Q: What does r2SCAN give for a Ga atom (neighbours O at 1.90, 1.90, 1.90 and 1.95 Å; H at 1.72 Å; nearest metal Ga at 2.98 Å; 1.72 Å from the defect) at interstitial H (charge -1; as H on metal; nearest metals Ga at 1.7 Å, In at 1.9 Å, In at 2.9 Å, In at 3.2 Å and Ga at 3.6 Å) in In-Ga-O in the amorphous phase (In:Ga at. ratio 2:1) (remark: such values missed their lab check; a learned potential made the glass; usually not the lowest form at this charge)?
A: The ⁷¹Ga quadrupolar coupling constant C_Q is 10.9 MHz and the EFG asymmetry parameter η is 0.82.

Task: estimate the r2SCAN result for an isolated 4.1 nm thick (001) slab of TaAs (space group I4₁md) (28 atomic layers, unlike faces with the top one Ta-terminated, 300 K, current along the more conductive in-plane <100> axis) (remark: not checked against measurements; the relaxation wasn't fully converged; magnetic here, unlike the bulk, perhaps spuriously; its moments are unsure).
Answer: width-normalized ballistic conductance 7.92 G₀/nm, ballistic conductance per unit cross-sectional area 0.150 ×10¹⁵ S/m², ballistic conductance per unit area relative to bulk 3.66, CRTA conductivity divided by the bulk value at identical τ 2.65 and majority-spin ballistic conductance fraction G_maj/(G_maj + G_min) 45 %

Task: estimate the rev-vdW-DF2 result for the CNH₂ adsorbate on Pt(111).
Answer: net adsorbate charge (Bader partitioning of the electron density) 0.07 e, work-function difference between the surface with and without the adsorbate, one adsorbate per 1.29 nm² -0.80 eV and highest harmonic vibrational frequency of the adsorbate 3537 cm⁻¹

Task: estimate the rev-vdW-DF2 result for the band of the O-H stretch of hydrogen-bonded OH bonded to Si (the lower in wavenumber of 2 such; one mode per cell) at the reacting site after the step O-SiMe3* + ZrCp(NMe2)3 → O-Zr(C5H5)(NMe2)2* + SiMe3(NMe2) (earlier: SiMe3(NMe2) binds at O-H and loses NMe2 as HNMe2) on low-cristobalite SiO₂(101) (single-silanol coverage: 4.9 nm⁻²) (1.6 nm² cell) (remark: the product may have lower forms).
Answer: avg. bond length (stretching bonds) 1.041 Å

Task: estimate the r2SCAN result for dissolved Os in HfC (space group Fm-3m) (rich limits set by the pure elements or spontaneous vacancies, ignoring other compounds) (remark: not checked against measurements).
Answer: equilibrium activation energy for diffusion by the interstitial mechanism, relative to its most stable site (Hf-rich limit) 6.87 eV and equilibrium activation energy for diffusion by the interstitial mechanism, relative to its most stable site (C-rich limit) 8.31 eV

Q: What does rev-vdW-DF2//r²SCAN+rVV10 give for the reaction OH(surface) + HBr(g) → Br(surface) + H2O(g) on β-Si₃N₄(0001) with 6.0 OH and 6.0 NH per nm², after replacing 0.7 OH per nm² by Br (1.50 nm² cell) (remark: not checked against measurements; the starting surface has a lower form)?
A: The mean reaction energy between zero coverage and this coverage is 0.36 eV.

Task: estimate the DD-PBE0 on HSE06 geometries result for a H interstitial complexed with substitutional Ti on the Hf site in ZrHfO₄ (space group Pc) (polar orthorhombic phase, Hf and Zr in alternate (001) planes, charge -2, spin 1/2, about C1 symmetry, nucleus: Ti with 7 O at 2.05 to 2.51 Å, part of the defect and with the most spin) (remark: transition-metal guests' couplings missed their lab check; the orbital term is left out, and may be large).
Answer: A_dip(⁴⁷Ti) (A∥ = A_iso + 2A_dip) 17.2 MHz

Task: estimate the HSE06 result for substitutional In on the Al site in Al₃GaP₄ (space group P4̄3m) (an ordered alloy, with the pure elements as reservoirs) (remark: not checked against measurements).
Answer: formation energy for EF in the middle of the band gap 0.94 eV, lowest-formation-energy charge state at midgap 0.00 e and formation energy at the VBM for charge state 0 0.94 eV